MS2 predicts that MgIrAgAl (space group F-43m) (on the lattice of MgIrRhAl) has a calculated band gap of 0.00 eV.

r2SCAN predicts that calcium nickel nitride (CaNiN) (space group P4_2/mmc) has a calculated band gap of 0.00 eV.

r2SCAN predicts that Ti2MoAu (space group Fm-3m) has a density of states within about 0.2 eV of the Fermi level of 0.924 states/eV per atom and a mean Fermi velocity of 3.152 10⁵ m/s.

HSE06 predicts that Ca6Ge2O (space group Fm-3m) has an energy of formation of -1.03 eV per atom.

r2SCAN predicts that BaRh3B2 (space group P6/mmm) (+2% biaxial strain in the (0001) plane, other dimensions held) has a lowest optical phonon at the zone centre (negative if imaginary) of 77.97 cm⁻¹.

HSE06 gives BaAg2SnS2Se2 (space group C2) a calculated smallest direct gap of 1.726 eV.

MACE-MPA-0 (machine-learned potential) predicts that CaBi2ZrO6 (space group R-3) has a lowest optical phonon at the zone centre (negative if imaginary) of 79.41 cm⁻¹.

LDA (VWN) gives MgZrCuAg (space group F-43m) (on the lattice of MgZrAuAg) a density of states within about 0.2 eV of the Fermi level of 0.551 states/eV per atom and a mean Fermi velocity of 4.384 10⁵ m/s.